Calculated properties

| crystal | space group | theory | result |
|---|---|---|---|
| Sc5IrBi2 | Pnma | r2SCAN meta-GGA | scandium 3d density of states at the Fermi energy per eV per scandium atom 0.78; iridium 5d density of states at the Fermi energy per eV per iridium atom 0.11; bismuth 6s density of states at the Fermi energy per eV per bismuth atom 0.007; bismuth 6p density of states at the Fermi energy per eV per bismuth atom 0.091 |
| Ga<sub>6</sub>RuNiBa<sub>2</sub> | R-3m | r2SCAN meta-GGA | barium 5d density of states at the Fermi energy per eV per barium atom 0.19; nickel 3d density of states at the Fermi energy per eV per nickel atom 0.24; ruthenium 4d density of states at the Fermi energy per eV per ruthenium atom 0.70; gallium 4s density of states at the Fermi energy per eV per gallium atom 0.014; gallium 4p density of states at the Fermi energy per eV per gallium atom 0.20 |
| Au3AlSn | C2/m | r2SCAN meta-GGA | gold 5d density of states at the Fermi energy per eV per gold atom 0.090; aluminum 3p density of states at the Fermi energy per eV per aluminum atom 0.39; tin 5s density of states at the Fermi energy per eV per tin atom 0.092; tin 5p density of states at the Fermi energy per eV per tin atom 0.56 |
| ZnPtLa | Pnma | r2SCAN meta-GGA | lanthanum 5d density of states at the Fermi energy per eV per lanthanum atom 1.08; lanthanum 4f density of states at the Fermi energy per eV per lanthanum atom 0.12; platinum 5d density of states at the Fermi energy per eV per platinum atom 0.16; zinc 3d density of states at the Fermi energy per eV per zinc atom 0.008 |
| YAsO | Imm2 | r2SCAN meta-GGA | yttrium 4d density of states at the Fermi energy per eV per yttrium atom 0.045; arsenic 4s density of states at the Fermi energy per eV per arsenic atom 0.031; arsenic 4p density of states at the Fermi energy per eV per arsenic atom 0.27; oxygen 2p density of states at the Fermi energy per eV per oxygen atom 0.011 |
| AgY<sub>2</sub>Sr | P4mm | r2SCAN meta-GGA | strontium 4d density of states at the Fermi energy per eV per strontium atom 0.54; yttrium 4d density of states at the Fermi energy per eV per yttrium atom 0.48; silver 4d density of states at the Fermi energy per eV per silver atom 0.027 |
| InPt<sub>4</sub>Pd<sub>3</sub> | C2/m | r2SCAN meta-GGA | palladium 4d density of states at the Fermi energy per eV per palladium atom 1.08; platinum 5d density of states at the Fermi energy per eV per platinum atom 1.18; indium 5s density of states at the Fermi energy per eV per indium atom 0.048; indium 5p density of states at the Fermi energy per eV per indium atom 0.18 |
| RhCoTiSi | F-43m | r2SCAN meta-GGA | titanium 3d density of states at the Fermi energy per eV per titanium atom 0.23; cobalt 3d density of states at the Fermi energy per eV per cobalt atom 0.055; rhodium 4d density of states at the Fermi energy per eV per rhodium atom 0.096; silicon 3p density of states at the Fermi energy per eV per silicon atom 0.038 |
| Ni<sub>6</sub>Zr<sub>3</sub>Si<sub>2</sub> | Im-3m | r2SCAN meta-GGA | zirconium 4d density of states at the Fermi energy per eV per zirconium atom 0.88; nickel 3d density of states at the Fermi energy per eV per nickel atom 0.71; silicon 3p density of states at the Fermi energy per eV per silicon atom 0.53 |
| Sn<sub>2</sub>Sc<sub>5</sub>Sb<sub>2</sub> | Cmce | r2SCAN meta-GGA | scandium 3d density of states at the Fermi energy per eV per scandium atom 0.90; tin 5s density of states at the Fermi energy per eV per tin atom 0.007; tin 5p density of states at the Fermi energy per eV per tin atom 0.090; antimony 5s density of states at the Fermi energy per eV per antimony atom 0.004; antimony 5p density of states at the Fermi energy per eV per antimony atom 0.038 |
| Y<sub>8</sub>La | Fmm2 | r2SCAN meta-GGA | lanthanum 5d density of states at the Fermi energy per eV per lanthanum atom 1.00; lanthanum 4f density of states at the Fermi energy per eV per lanthanum atom 0.096; yttrium 4d density of states at the Fermi energy per eV per yttrium atom 0.82 |
| SnHgAg<sub>2</sub>TeSe<sub>3</sub> | Cm | r2SCAN+rVV10 | selenium 4p density of states at the Fermi energy per eV per selenium atom 0.006 |
| Cu<sub>4</sub>LaP<sub>3</sub> | P4/mmm | r2SCAN meta-GGA | lanthanum 5d density of states at the Fermi energy per eV per lanthanum atom 0.34; lanthanum 4f density of states at the Fermi energy per eV per lanthanum atom 0.10; copper 3d density of states at the Fermi energy per eV per copper atom 0.18; phosphorus 3p density of states at the Fermi energy per eV per phosphorus atom 0.48 |
| RbCdFe2Cl8 | C2/m | r2SCAN+U+rVV10 | cadmium 4d density of states at the Fermi energy per eV per cadmium atom 0.010; iron 3d density of states at the Fermi energy per eV per iron atom 3.29; chlorine 3p density of states at the Fermi energy per eV per chlorine atom 0.18 |
| IrFe<sub>3</sub>Hf<sub>2</sub> | P6<sub>3</sub>/mmc | r2SCAN meta-GGA | hafnium 5d density of states at the Fermi energy per eV per hafnium atom 0.38; iron 3d density of states at the Fermi energy per eV per iron atom 0.50; iridium 5d density of states at the Fermi energy per eV per iridium atom 0.43 |
| Sc5Ni9Si7 | P-6 | r2SCAN meta-GGA | scandium 3d density of states at the Fermi energy per eV per scandium atom 0.44; nickel 3d density of states at the Fermi energy per eV per nickel atom 0.27; silicon 3p density of states at the Fermi energy per eV per silicon atom 0.24 |
| CaNi2Sb | R-3m | r2SCAN meta-GGA | calcium 3d density of states at the Fermi energy per eV per calcium atom 0.20; nickel 3d density of states at the Fermi energy per eV per nickel atom 0.69; antimony 5s density of states at the Fermi energy per eV per antimony atom 0.016; antimony 5p density of states at the Fermi energy per eV per antimony atom 0.45 |
| Al<sub>4</sub>RhSr | Pmma | r2SCAN meta-GGA | strontium 4d density of states at the Fermi energy per eV per strontium atom 0.27; rhodium 4d density of states at the Fermi energy per eV per rhodium atom 0.22; aluminum 3p density of states at the Fermi energy per eV per aluminum atom 0.25 |
| Pd2Pt3 | I4/mmm | r2SCAN meta-GGA | palladium 4d density of states at the Fermi energy per eV per palladium atom 1.43; platinum 5d density of states at the Fermi energy per eV per platinum atom 1.52 |
| FeMnSb | Pnma | r2SCAN meta-GGA | manganese 3d density of states at the Fermi energy per eV per manganese atom 0.21; iron 3d density of states at the Fermi energy per eV per iron atom 0.43; antimony 5s density of states at the Fermi energy per eV per antimony atom 0.012; antimony 5p density of states at the Fermi energy per eV per antimony atom 0.20 |
| Ca<sub>10</sub>Si<sub>6</sub>F | I-42m | r2SCAN meta-GGA | calcium 3d density of states at the Fermi energy per eV per calcium atom 0.38; silicon 3p density of states at the Fermi energy per eV per silicon atom 0.92; fluorine 2p density of states at the Fermi energy per eV per fluorine atom 0.010 |
| ZnPdEu | Pnma | r2SCAN meta-GGA | europium 5d density of states at the Fermi energy per eV per europium atom 0.60; europium 4f density of states at the Fermi energy per eV per europium atom 0.46; palladium 4d density of states at the Fermi energy per eV per palladium atom 0.13; zinc 3d density of states at the Fermi energy per eV per zinc atom 0.006 |
| GaNiTa<sub>4</sub> | I422 | r2SCAN meta-GGA | tantalum 5d density of states at the Fermi energy per eV per tantalum atom 0.90; nickel 3d density of states at the Fermi energy per eV per nickel atom 0.65; gallium 4s density of states at the Fermi energy per eV per gallium atom 0.030; gallium 4p density of states at the Fermi energy per eV per gallium atom 0.27 |
| Nb4NiB | P4/mcc | r2SCAN meta-GGA | niobium 4d density of states at the Fermi energy per eV per niobium atom 0.59; nickel 3d density of states at the Fermi energy per eV per nickel atom 0.42; boron 2p density of states at the Fermi energy per eV per boron atom 0.094 |
| IrCa<sub>2</sub>Sr | Pnma | r2SCAN meta-GGA | strontium 4d density of states at the Fermi energy per eV per strontium atom 0.57; calcium 3d density of states at the Fermi energy per eV per calcium atom 0.34; iridium 5d density of states at the Fermi energy per eV per iridium atom 0.29 |
| Al<sub>2</sub>GaAuCa | I4mm | r2SCAN meta-GGA | calcium 3d density of states at the Fermi energy per eV per calcium atom 0.25; gold 5d density of states at the Fermi energy per eV per gold atom 0.077; gallium 4s density of states at the Fermi energy per eV per gallium atom 0.020; gallium 4p density of states at the Fermi energy per eV per gallium atom 0.41; aluminum 3p density of states at the Fermi energy per eV per aluminum atom 0.28 |
| La8CoIrPd2 | P2/m | r2SCAN meta-GGA | lanthanum 5d density of states at the Fermi energy per eV per lanthanum atom 0.85; lanthanum 4f density of states at the Fermi energy per eV per lanthanum atom 0.082; cobalt 3d density of states at the Fermi energy per eV per cobalt atom 0.23; iridium 5d density of states at the Fermi energy per eV per iridium atom 0.11; palladium 4d density of states at the Fermi energy per eV per palladium atom 0.095 |
| Pd2PtZn4 | Cmmm | r2SCAN meta-GGA | palladium 4d density of states at the Fermi energy per eV per palladium atom 0.16; platinum 5d density of states at the Fermi energy per eV per platinum atom 0.20; zinc 3d density of states at the Fermi energy per eV per zinc atom 0.007 |
| Sc<sub>4</sub>SiSe<sub>2</sub> | Cmcm | r2SCAN meta-GGA | scandium 3d density of states at the Fermi energy per eV per scandium atom 0.95; silicon 3p density of states at the Fermi energy per eV per silicon atom 0.078; selenium 4p density of states at the Fermi energy per eV per selenium atom 0.054 |
| PdRh<sub>3</sub>Sb<sub>2</sub> | Pmc2<sub>1</sub> | r2SCAN meta-GGA | rhodium 4d density of states at the Fermi energy per eV per rhodium atom 0.40; palladium 4d density of states at the Fermi energy per eV per palladium atom 0.13; antimony 5s density of states at the Fermi energy per eV per antimony atom 0.024; antimony 5p density of states at the Fermi energy per eV per antimony atom 0.14 |
| ZrHfSc<sub>3</sub> | C2/m | r2SCAN meta-GGA | scandium 3d density of states at the Fermi energy per eV per scandium atom 1.16; hafnium 5d density of states at the Fermi energy per eV per hafnium atom 1.09; zirconium 4d density of states at the Fermi energy per eV per zirconium atom 1.07 |
| RhNb<sub>5</sub>Ti<sub>2</sub> | Pbam | r2SCAN meta-GGA | titanium 3d density of states at the Fermi energy per eV per titanium atom 1.48; niobium 4d density of states at the Fermi energy per eV per niobium atom 0.97; rhodium 4d density of states at the Fermi energy per eV per rhodium atom 0.37 |